Computed values

1. AcRh6GaGe3 [Amm2]: r2SCAN meta-GGA net moment 0.00 μB per atom
2. Mg4O3Cl2 [P-3m1, no. 164]: r2SCAN meta-GGA net moment 0.00 μB per atom